{"formula": "ordered CdTe₀.₂₅Se₀.₇₅", "sg": "R3m, no. 160", "case": "(112̄0) face, top layer Cd₄TeSe₃, then Cd₄TeSe₃", "xc": "r2SCAN+rVV10", "tensile surface stress averaged over directions [N/m]": 0.3}
{"formula": "burpalite (Na₂CaZrSi₂O₇F₂)", "case": "missing Si atom (v_{Si}), 4e Wyckoff site, (x, y, z) = (0.35, 0.62, 0.83)", "xc": "r2SCAN with HSE06 band edges", "remark": "further charges may be stable", "transition level above valence band (0/-2) [eV]": 2.77, "transition level below conduction band (0/-2) [eV]": 3.96, "transition level above valence band (-2/-4) [eV]": 3.50, "transition level below conduction band (-2/-4) [eV]": 3.23}